First-principles data

When Ti2Nb3 (R-3m, No. 166) (same cell size and shape as Ti2W3) is calculated with HSE06, the density of states within about 0.2 eV of the Fermi energy is 1.032 states/eV per atom. We ran LDA+U on GdCuO2 (P63/mmc, No. 194) (biaxial ε∥ = -3%, (0001) plane) and found that its maximum local spin moment is 6.852 μ_B. We ran PBEsol on ScBiS2 (C2/c, No. 15) (under uniaxial strain of -0.8% in the [010] direction) and found that its wavenumber of the lowest-lying optical phonon at the Brillouin zone centre (negative if imaginary) is 35.89 1/cm. When MgIn2TiO6 (R3, No. 146) is calculated with DD-PBE0, the theoretical electronic band gap is 4.86 eV. We ran r2SCAN on SrMg3Si2 (Pn-3m) and found that its theoretical electronic band gap is 0.26 eV. When CdHg3S4 (P-43m) is calculated with LDA (remark: doubtful: it includes the strain energy of another functional's geometry), the CdS–HgS mixing energy (F-43m endmembers as reference) is 2.282 meV per atom. When Na2MnI5Br (I4mm) is calculated with HSE06, the maximum local spin moment is 3.908 μ_B. When PbCdSn2Se4 (C2/m) is calculated with LDA, the theoretical electronic band gap is 0.25 eV. We ran PBEsol0 on AgBSeS (Cc, No. 9) and found that its AgBS2–AgBSe2 mixing energy (C2/c endmembers as reference) is -0.101 meV per atom. We ran r2SCAN on AgBS2 (C2/m, No. 12) (remark: without LO-TO splitting) and found that its maximum zone-center phonon frequency (no LO-TO splitting) is 926 1/cm. When TaNb2HfN4 (Pmm2) (on the lattice of TaNb2VN4) is calculated with PBEsol, the density of states within about 0.2 eV of the Fermi energy is 0.341 states/eV per atom. When Co3Ge2 (R-3m, No. 166) is calculated with PBEsol, the volume is 12.4 Å3/atom. We ran GW (G₀W₀@r2SCAN) on Pb4SnSTe4 (R-3m) (-1% biaxial strain in the (10-10) plane) and found that its theoretical electronic band gap is 0.59 eV. We ran PET-OMAD-S (machine-learned potential) on ScOF (Pnma) (remark: without LO-TO splitting) and found that its maximum zone-center phonon frequency (no LO-TO splitting) is 635 1/cm. We ran optPBE-vdW on CrMn2Ni (Fm-3m, No. 225) (biaxial ε∥ = +1.2%, (001) plane) (remark: doubtful; without LO-TO splitting) and found that its maximum zone-center phonon frequency (no LO-TO splitting) is 244 1/cm. We ran r2SCAN+SOC on 1T-vanadium disulfide (P-3m1, No. 164) and found that its density of states within about 0.4 eV of the Fermi energy is 0.537 states/eV per atom, its maximum local spin moment is 1.157 μ_B and its highest atom-resolved orbital moment mL in absolute value is 0.013 μ_B.